Simulation summary

- Sn2SSe [Pmn21], (100) surface, 4.1 Å film: PBEsol conduction band minimum below the vacuum level 4.11 eV